Simulation summary

crystal  space group  case  method  remark  formation energy relative to the unstrained crystal at -1.5% hydrostatic volume strain, defect charge 0 [meV]  formation energy relative to the unstrained crystal at +1.5% hydrostatic volume strain, defect charge 0 [meV]  formation energy at -2% (001) biaxial strain relative to the unstrained crystal, q = 0 [meV]  formation energy at +2% (001) biaxial strain relative to the unstrained crystal, q = 0 [meV]  E_form(ε = -1%) − E_form(ε = 0), uniaxial σ ∥ [100], q = 0, lowest-energy orientation [meV]  E_form(ε = +1%) − E_form(ε = 0), uniaxial σ ∥ [100], q = 0, lowest-energy orientation [meV]
α-quartz SiO2  #154  (B_Si + Li_i) complex, lowest formation energy configuration for each q  HSE06  not checked against measurements  -34  34  -54  56  -18  3